Simulation summary

At the HSE06 on r2SCAN+rVV10 geometries level, 2H-WSe2:P (P63/mmc, 6.25% Se-site substitution, [P] = 2.0×10²¹ cm⁻³) (non-SOC calculation, bulk layered phase, ordered array of charge-neutral dopants, undoped lattice constants from r2SCAN+rVV10) (remark: this method missed its lab check) shows a calculated energy gap change due to doping, between the band edges of host character of -0.395 eV.